Simulation summary

At the r2SCAN level, Fe7Pd6 (Pbam) shows a Fe-3d N(E$_F$) per eV per Fe atom of 0.45 and a Pd-4d N(E$_F$) per eV per Pd atom of 0.22.
According to r2SCAN, KRh2O4 (Pm) has a Rh-4d N(E$_F$) per eV per Rh atom of 0.94 and an O-2p N(E$_F$) per eV per O atom of 0.29.
According to r2SCAN, MgNiIn (P2$_1$/m) has a Ni-3d N(E$_F$) per eV per Ni atom of 0.44, an In-5s N(E$_F$) per eV per In atom of 0.051 and an In-5p N(E$_F$) per eV per In atom of 0.47.
At the r2SCAN level, Cu$_3$SiSe$_2$S$_2$ (C2) shows a Cu-3d N(E$_F$) per eV per Cu atom of 0.86, a Si-3p N(E$_F$) per eV per Si atom of 0.051, a Se-4p N(E$_F$) per eV per Se atom of 0.92 and a S-3p N(E$_F$) per eV per S atom of 0.65.
According to r2SCAN, Ca4Rh7P6 (Im-3m) has a Ca-3d N(E$_F$) per eV per Ca atom of 0.18, a Rh-4d N(E$_F$) per eV per Rh atom of 0.55 and a P-3p N(E$_F$) per eV per P atom of 0.28.
At the r2SCAN level, Ni$_2$Al$_5$ (P6$_3$/mmc) shows a Ni-3d N(E$_F$) per eV per Ni atom of 0.44 and an Al-3p N(E$_F$) per eV per Al atom of 0.23.
According to r2SCAN, TiVMn (Amm2) has a Ti-3d N(E$_F$) per eV per Ti atom of 0.67, a V-3d N(E$_F$) per eV per V atom of 0.74 and a Mn-3d N(E$_F$) per eV per Mn atom of 0.41.
According to r2SCAN, La$_2$MgNi$_{16}$ (R3m) has a La-5d N(E$_F$) per eV per La atom of 0.26, a La-4f N(E$_F$) per eV per La atom of 0.044 and a Ni-3d N(E$_F$) per eV per Ni atom of 1.07.